Simulation summary

Task: estimate the PET-OMAD-S (machine-learned potential) result for LaYPS (R3m) (remark: without LO-TO splitting).
Answer: ω_max(Γ) 283 cm⁻¹

Task: estimate the r2SCAN+D3(BJ) result for BeCd3Se2Te2 (Pmm2) (remark: without LO-TO splitting).
Answer: ω_max(Γ) 443 cm⁻¹

Task: estimate the DFT-PBEsol result for Rb2AlH5 (P4/mmm) (on the lattice of Cs2AlH5) (remark: without LO-TO splitting).
Answer: ω_max(Γ) 1422 cm⁻¹

Task: estimate the MACE-MPA-0 (machine-learned potential) result for hexagonal InFeO3 (P63/mmc) (at 3 GPa) (remark: not the ground state; without LO-TO splitting).
Answer: ω_max(Γ) 542 cm⁻¹

Q: What does DFT-PBEsol give for BeCd2Te3 (Cmc21) (remark: without LO-TO splitting)?
A: The ω_max(Γ) is 450 cm⁻¹.

Task: estimate the r2SCAN+D3(BJ)-ATM result for 2H-ScCuO2 (remark: without LO-TO splitting).
Answer: ω_max(Γ) 752 cm⁻¹

Task: estimate the DFT-PBEsol result for Au7Cu (Fmmm) (remark: without LO-TO splitting).
Answer: ω_max(Γ) 160 cm⁻¹

Task: estimate the DFT (r2SCAN) result for CsMnSe2 (I-4m2) (remark: doubtful; without LO-TO splitting).
Answer: ω_max(Γ) 241 cm⁻¹